Calculated properties

amorphous gallium-zinc oxide (1:2 Ga:Zn), Zn atom (bonded to 4 O; 2.71 Å from the defect) at an O vacancy holding one H (charge -1; as H on metal; the missing O was bonded to 2 Ga and 1 Zn; nearest metals Zn at 1.8 Å, Ga at 1.9 Å, Ga at 2.1 Å, Zn at 2.7 Å and Ga at 3.4 Å) / DFT (r2SCAN) (remark: not checked against measurements; a learned potential made the glass; metals trap two of the electrons, and in HSE06 such forms are almost never as stable as charge +1; without the cell's charged background, about 0.2 eV higher per unit of positive charge; with the core hole its sign may differ) / initial-state Zn 1s binding-energy shift (relative to its element's mean in the defect-free film) 0.00 eV / initial-state Zn 1s binding-energy shift (relative to the same atom without the defect) 0.12 eV
amorphous Ga-Zn oxide (Ga:Zn = 1:5), Zn atom (bonded to 4 O; to 5 O without the defect; 1.95 Å from the defect) at an O vacancy (charge 0; the missing O was bonded to 1 Ga and 3 Zn; nearest metals Ga at 1.4 Å, Zn at 1.7 Å, Zn at 2.0 Å, Zn at 2.3 Å and Zn at 3.4 Å) / DFT (r2SCAN) (remark: not checked against measurements; a learned potential made the glass; with the core hole its sign may differ) / initial-state Zn 1s binding-energy shift (relative to its element's mean in the defect-free film) 0.46 eV / initial-state Zn 1s binding-energy shift (relative to the same atom without the defect) 0.63 eV
glassy InGaZnO<sub>4</sub>, Zn atom (bonded to 5 O; to 4 O without the defect; 3.55 Å from the defect) at an O vacancy holding one H (charge -1; as H on metal; the missing O was bonded to 1 In and 2 Ga; nearest metals Ga at 1.7 Å, Ga at 1.8 Å, In at 2.4 Å, Zn at 2.8 Å and Zn at 3.2 Å) / DFT (r2SCAN) (remark: not checked against measurements; a learned potential made the glass; metals trap two of the electrons, and in HSE06 such forms are almost never as stable as charge +1; without the cell's charged background, about 0.2 eV higher per unit of positive charge; with the core hole its sign may differ) / initial-state Zn 1s binding-energy shift (relative to its element's mean in the defect-free film) 0.23 eV / initial-state Zn 1s binding-energy shift (relative to the same atom without the defect) -0.14 eV
amorphous gallium-zinc oxide (1:1 Ga:Zn), Zn atom (bonded to 4 O; to 5 O without the defect; 3.78 Å from the defect) at interstitial H (charge -1; as H on metal; nearest metals Ga at 1.5 Å, Zn at 2.1 Å, Ga at 2.7 Å, Zn at 2.9 Å and Ga at 3.1 Å) / DFT (r2SCAN) (remark: not checked against measurements; a learned potential made the glass; usually not the lowest form at this charge; without the cell's charged background, about 0.2 eV higher per unit of positive charge; with the core hole its sign may differ) / initial-state Zn 1s binding-energy shift (relative to its element's mean in the defect-free film) 0.23 eV / initial-state Zn 1s binding-energy shift (relative to the same atom without the defect) 0.09 eV